First-principles data

WC run on Ni3Cu2Ga in Cmmm, +3% uniaxial strain along [001] finished: DOS within ~0.2 eV of EF = 0.594 states/eV per atom
MACE-MPA-0+D3(BJ) (machine-learned potential) run on cubic K2TeBr6, -1% uniaxial deformation along [001] finished: total energy per atom referenced to zero strain = 0.124 meV atom⁻¹, σ_uniaxial (tensile > 0) = -0.119 GPa
MS0 run on ordered GeS0.8Se1.2 in P3m1, #156 (remark: doubtful: it includes the strain energy of another functional's geometry) finished: E_f = -0.12 eV atom⁻¹
SevenNet-l3i5 (machine-learned potential) run on Cu2ZnGeTe4 in Aem2 finished: E_f = -0.17 eV atom⁻¹